Calculations on cyclo[CH2CH2CH2CH2CH] adsorbed on Si-terminated C49-TiSi2(021) (axes a < c < b) with rev-vdW-DF2 yield a net adsorbate charge (Bader partitioning of the electron density) of -0.66 e, an adsorption-induced work function change at a coverage of one adsorbate per 1.36 nm² of -0.43 eV and a harmonic ν_max of the adsorbate of 3008 cm⁻¹.
Calculations on a two-atom system of uncharged Zr and I in free space (lowest electronic state found, head-on collision, by centre-of-mass energy) with scalar-relativistic LDA (remark: not checked against measurements) yield a minimum approach distance at an energy of 1 eV of 1.990 angstrom, a minimum approach distance at an energy of 3 eV of 1.922 angstrom, a minimum approach distance at an energy of 10 eV of 1.769 angstrom, a minimum approach distance at an energy of 30 eV of 1.550 angstrom, a minimum approach distance at an energy of 100 eV of 1.245 angstrom and a minimum approach distance at an energy of 300 eV of 0.962 angstrom.
Calculations on the gas-phase reaction Rh(allyl)3 → Rh(allyl)2 + allyl with ωB97M(2)//PBE0-D3(BJ) (remark: not checked against measurements; far from the other functionals) yield a bond dissociation enthalpy, ΔH_298 of 242.4 kJ/mol.
With RPBE//rev-vdW-DF2, we obtain for the reaction Ir(C2H4)2Cp(g) + 4 AlH(CH3)2(g) → IrAl(s) + AlCp(g) + 2 Al(CH3)3(g) + 2 C2H4(g) + H2(g) + 2 CH4(g) (remark: this method missed its lab check, putting depositions too far uphill) a reaction energy (electronic) of -4.50 eV, a Gibbs free energy of reaction at 200 °C and 1 bar partial pressure of each gas of -5.84 eV, a Gibbs free energy of reaction at 300 °C and 1 bar partial pressure of each gas of -6.15 eV and a Gibbs free energy of reaction at 400 °C and 1 bar partial pressure of each gas of -6.44 eV.